{"compound": "C24H38Cu4I6N4O4", "space_group": "P-1", "method": "r2SCAN+rVV10", "CBM effective mass [m_e]": 38.00}